At the r2SCAN meta-GGA level, Cu5SrTe6 in C2/m, No. 12 shows a formation energy of -0.27 eV per atom.
According to EAM (force field), AlCo4Ti3 in P4/mmm, No. 123 (remark: without LO-TO splitting) has a highest zone-center phonon frequency of 315 cm⁻¹.
According to DFT (PBEsol), TiRuFe2 in P4/mmm (on the lattice of VRuFe2) has an orbital moment of the most magnetic element of 0.045 μB.
According to r2SCAN meta-GGA, Ti8SiC3 in R-3m (-1.2% biaxial strain in the (10-10) plane) has a volume of 14.6 Å³ per atom.
At the DFT (PBEsol) level, Fe2RuTa in P4/mmm, No. 123 shows a net magnetic moment of 0.62 μB per atom.
According to PET-OMAD-S (machine-learned potential), Y2WMoGe2C in Cm (+3% uniaxial strain along [001], other dimensions held) has an energy relative to the unstrained cell of 8.686 meV/atom and a uniaxial stress, positive in tension of 5.120 GPa.
At the r2SCAN meta-GGA level, ordered HgS0.25Se0.5Te0.25 in I-42m, No. 121 shows a lattice constant a of 6.227 Å, a lattice constant c of 12.43 Å, a density of 7.719 g/cm³ and a mean distance to the nearest neighbour of 2.641 Å.
According to DFT (PBEsol), VLi7O6 in R3, No. 146 has a hole mass (harmonic mean over directions) of 1.088 m_e.